DFT results

Calculations on C1 Hf1 N2 Zr2 in #139 with rev-vdW-DF2 yield a D(E) averaged from about 0.4 eV below to about 0.4 eV above EF of 0.259 states/eV per atom. Calculations on a (100)-oriented surface of palladium selenide (Pd3Se) in #63 (3.8 Å film) with DFT-r2SCAN yield a vacuum work function of 4.4 eV. With r²SCAN+D3(BJ), we obtain for yttrium copper selenide (Y2CuSe) in #63 a volume of 23 Å³/atom. Calculations on a (110)-oriented surface of As1 La2 Te1 in #123 (15.6 Å film) with r²SCAN+SOC (remark: doubtful) yield a D(E) averaged from about 0.2 eV below to about 0.2 eV above EF of 0.425 states/eV per atom. Calculations on Cl substituting for Te in Zr4S2Se5Te in P3m1 (1 in 4) with rVV10 yield a D(E) averaged from about 0.4 eV below to about 0.4 eV above EF of 0.267 states/eV per atom. With HSE12s, we obtain for a (010) film of Ni5Si (about 11 Å thick, with Pt for the outermost Ni) a calculated bandgap of 0.0 eV. With DFT (LDA), we obtain for ZrSnO4 in I41/a a volume of 11 Å³/atom. Calculations on Ni2Cu2Al3 intermetallic in #160 with EAM (force field) (remark: doubtful: it relaxed to a cell whose proportions differ from the given one's by over 8%; without LO-TO splitting) yield an ω_max(Γ) of 293 cm⁻¹. With DFT-PBEsol, we obtain for the point defect Sn_{V} in rubidium copper vanadium sulfide (Rb2CuVS4) in #70 (1 in 4) a total magnetic moment per cell of 0.956 Bohr magnetons and a maximum atom-resolved spin moment of 0.137 Bohr magnetons. With optB88-vdW, we obtain for Zr4NbZn3 intermetallic in #123 a ΔEf of -0.2 eV/atom. Calculations on a thin (110)-oriented layer of NiAu2Zn intermetallic (about 8 Å thick, with Ag for the outermost Au) with DFT-HSE06 yield a D(E) averaged from about 0.2 eV below to about 0.2 eV above EF of 0.358 states/eV per atom. With HISS, we obtain for a (010)-oriented surface of Au1 Sb1 Se3 Sr1 in #11 (6.0 Å film) a calculated Eg^dir of 1.653 eV.